Simulation summary

We ran r²SCAN on InPt$_{2}$Te$_{3}$ in P$\bar{3}$m1 and found that its ratio of the second-greatest to the greatest of the three principal plasma energies is 1, its share of sunlight that a flat surface absorbs is 44 %, its transmittance of daylight through a film 10 nm thick is 21 %, its plasmonic quality −ε1/ε2 at 633 nm is 0.00, its reflectance at 633 nm is 55 % and its contrast of the reflectance between polarisations at 633 nm is 13 points. When Sn$_{3}$TlSr$_{4}$ in Pmm2 is calculated with r2SCAN, from the Fermi surface, the mean plasma frequency is 2.17 eV. When ThPtSi in P-6m2 is calculated with r²SCAN, the energy of formation is -1.2 eV per atom. We ran r2SCANh on TiYSbO$_{6}$ in P312 (remark: without LO-TO splitting) and found that its top optical phonon is 705 cm⁻¹. We ran HSE06 on ScRbP$_{4}$O$_{12}$ in C2/c and found that its calculated least direct gap is 6.74 eV. We ran r²SCAN on Ir$_{5}$Hf$_{2}$Si$_{3}$ in Cmc2$_{1}$ and found that its net moment is 0.0 μB per atom. When Ti5Al2Sn in Fmmm is calculated with r²SCAN, the density is 4.90 g/cm³, the energy above competing phases is 24 meV/atom, the cohesive energy is 4.60 eV/atom and the states at Fermi level is 0.78 per eV per atom. When In$_{5}$IrSr in P4/mmm is calculated with r2SCAN, from the optical spectrum, the plasma energy of the free electrons is 4.83 eV. We ran r2SCAN+U, with HSE06's ε∞ on Fe$_{15}$O$_{16}$ in P1 and found that its highest vibration at Γ, with the longitudinal shift is 621 cm⁻¹ and its largest principal refractive index is 2.50. We ran the bands' velocities (r2SCAN, with PBEsol's spin-orbit correction) on TaZr$_{2}$C in R$\bar{3}$m and found that its plasma energy in r2SCAN, with any correction for spin-orbit coupling is 4.22 eV. When InRuSc$_{2}$ in Fm$\bar{3}$m is calculated with r²SCAN, the energy of formation is -0.5 eV per atom. When HgY$_{2}$Te in Cmcm is calculated with r²SCAN, the shear modulus is 34 GPa and the Young's modulus is 88 GPa.